r2SCAN+rVV10 run on Pb2SnSSe2 (P-3m1) finished: formation energy = -0.6 eV/atom
PET-MAD-S 1.6 (machine-learned potential) run on ScZn2 (Cmmm) finished: energy relative to the P6/mmm structure = 1.61 meV/atom
BEEF-vdW run on La3Ga (I4/mmm) finished: density of states within about 0.2 eV of the Fermi level = 1.423 states/eV per atom, mean Fermi velocity = 3.321 10⁵ m/s
DFT-r2SCAN run on TiTaNb2 (Pmmm) finished: formation energy = 0.0 eV/atom
DFT (LDA) run on HfIr2In (Fm-3m) finished: formation energy = -0.6 eV/atom
rVV10 run on WCr2O8 (P-3m1), at the lattice parameters of WMo2O8 finished: density of states within about 0.4 eV of the Fermi level = 0.361 states/eV per atom
DFT (LDA) run on ZrPtPb (F-43m) finished: electron effective mass = 0.81 m_e
DFT (LDA) run on BaAu2Ge2 (I4/mmm) finished: density of states within about 0.2 eV of the Fermi level = 0.364 states/eV per atom
DFT (LDA) run on Ti2Sn (P6_3/mmc) finished: density of states within about 0.2 eV of the Fermi level = 0.591 states/eV per atom
BEEF-vdW run on HfScTa4 (F-43m) finished: formation energy = 0.2 eV/atom
DFT-HSE06 run on LiNO2 (Amm2) (remark: doubtful: it relaxed to a cell whose proportions differ from the given one's by over 8%) finished: calculated smallest direct gap = 3.040 eV
DFT-HSE06 run on TiSn2O6 (P-31m), at the lattice parameters of ZrSn2O6 (remark: without LO-TO splitting) finished: highest zone-center phonon = 645 cm-1
DFT-r2SCAN run on Y3Au3Ag3Al2Ga (Imm2) finished: volume = 20 Å³/atom
DFT-PBEsol run on antifluorite dimagnesium carbide, (110) biaxial strain, ε = +2.25% (remark: without LO-TO splitting) finished: highest zone-center phonon = 409 cm-1
DFT-r2SCAN run on GaAlPSb (Pmm2) finished: bulk modulus = 69 GPa
SevenNet-0 (machine-learned potential) run on BaPdAsO6 (P312) finished: volume = 15 Å³/atom